Q: What does DFT (r2SCAN) give for Cl solute at the fcc Cu Σ5 (001) twist grain boundary (one solute atom per 0.64 nm²) (remark: not checked against measurements)?
A: The free-surface segregation energy from a substitutional site in bulk Cu (negative if bound) (solute at its most stable site on either fracture surface) is -3.99 eV.

Q: What does r2SCAN+rVV10 give for Ba-doped polar orthorhombic ZrO2 (Pca2₁) with Ba on 3.12% of cation sites and charge-compensating vacancies on 1.56% of O sites ((111) film at +1% biaxial strain, one quasi-random Zr31BaO63 cell, lowest unconstrained path found for polarization reversal in 32 formula units)?
A: The volume per cation site (at the transition state) is 34.61 Å³ and the computed band gap (at the transition state) is 4.3 eV.

Task: estimate the transition-state theory on rev-vdW-DF2//r2SCAN+rVV10 result for the reaction [C4H9S]* + HfCl4 → Cl* + [C4H9S]HfCl3 at a full inhibitor layer of butanethiol (bound by BuSH → C4H9S* + ½ H2; 5.9 per nm²) on clean (110) surface of molybdenum (1.54 nm² cell, gas at 10 Pa) (remark: not checked against measurements; from a constrained structure, not a true saddle; the top may be a constrained point on the way into the layer; with estimated vibrations).
Answer: log10 of the net rate per site in s⁻¹, ignoring competing reactions (150 °C) -37.6, log10 of the net rate per site in s⁻¹, ignoring competing reactions (250 °C) -30.5 and log10 of the net rate per site in s⁻¹, ignoring competing reactions (350 °C) -25.7

Q: What does DFT (r2SCAN) give for Sc-doped polar orthorhombic ZrO2 (Pca2₁) with Sc on 6.25% of cation sites and charge-compensating vacancies on 1.56% of O sites ((111) film at +3% biaxial strain, one quasi-random Zr30Sc2O63 cell, uniform polarization reversal through the tetragonal structure) (remark: the same calculation in r2SCAN+rVV10 missed its lab check; the polar phase is strongly distorted; probably an upper bound; the tetragonal structure is distorted; real films switch at far lower fields)?
A: The intrinsic coercive field from the path's steepest slope (forward) is 6.0 MV/cm and the intrinsic coercive field from the path's steepest slope (backward) is 2.2 MV/cm.

Q: What does rev-vdW-DF2//r2SCAN+rVV10 give for aniline adsorbed on amorphous Si2N2O with 1.7 NH2, 3.4 OH and 3.4 NH per nm² (coverage 0.85 per nm², intact) (remark: not checked against measurements; one small patch, and a learned potential made the glass; the surface is metastable, as it has a lower form)?
A: The adsorption energy (negative if bound) is -0.79 eV.

Q: What does r2SCAN+rVV10 give for SiMe3(OEt) adsorbed on amorphous SiO2 with 4.1 OH per nm² (coverage 0.69 per nm², intact) (remark: one small patch, and a learned potential made the glass; the surface is metastable, as it has a lower form)?
A: The net Bader charge on the adsorbate is 0.05 e and the vacuum level shift on adsorption is -0.25 eV.

Task: estimate the transition-state theory on ωB97M-V//r2SCAN+rVV10 result for the reaction OH* + aniline → NHPh* + H2O on a-HfO2 slab with 6.7 surface OH per nm² (1.19 nm² cell, gas at 10 Pa) (remark: r2SCAN+rVV10 missed its lab check on sticking probabilities; one patch of a glass that a learned potential made).
Answer: Arrhenius activation energy of the reaction from the adsorbed state (250 °C) 1.08 eV, log10 of the rate constant of the reaction from the adsorbed state in s⁻¹ (250 °C) 2.8, log10 of the reverse rate constant in s⁻¹ (250 °C) 12.5 and log10 of the reaction probability per collision (250 °C) -3.7

Q: What does rev-vdW-DF2 give for Al(Me-amd)(C2H5)2 on NiAl(110) terminated by both Al and Ni (Me-amd: N,N'-dimethylacetamidinate)?
A: The shortest bond from adsorbate Al to surface Ni is 2.56 Å, the shortest bond from adsorbate Al to surface Al is 2.92 Å, the shortest bond from adsorbate N to surface Al is 2.01 Å, the longest Al-C bond length within the adsorbate is 2.02 Å, the longest C-C bond length within the adsorbate is 1.54 Å and the Al-N bond length within the adsorbate is 2.10 Å.